First-principles data

## monoclinic HfO2 (P21/c), Nb on Hf's site next to a vacancy of O
PBE0 results
binding energy for Nb(Hf)⁺ + V(O)²⁺ ⇌ (Nb(Hf)–V(O))³⁺ (> 0 is attractive): -0.35 eV
binding energy for Nb(Hf)⁺ + V(O)⁺ ⇌ (Nb(Hf)–V(O))²⁺ (> 0 is attractive): 0.23 eV
binding energy for Nb(Hf)⁰ + V(O)⁺ ⇌ (Nb(Hf)–V(O))⁺ (> 0 is attractive): 0.47 eV
binding energy for Nb(Hf)⁰ + V(O)⁰ ⇌ (Nb(Hf)–V(O))⁰ (> 0 is attractive): 0.61 eV
binding energy for Nb(Hf)⁻ + V(O)⁰ ⇌ (Nb(Hf)–V(O))⁻ (> 0 is attractive): 0.52 eV
binding energy for Nb(Hf)⁻ + V(O)⁻ ⇌ (Nb(Hf)–V(O))²⁻ (> 0 is attractive): 0.47 eV